First-principles data

compound & symmetry & functional & result \\
\hline
Sc2YN3 & Cmcm & GGA-PBE & maximum first-shell N–neighbour separation r_max 2.379 angstrom \\
ZrSnPt2S8 & C2/m & GFN1-xTB (tight binding) & theoretical E_gap 0.6 eV \\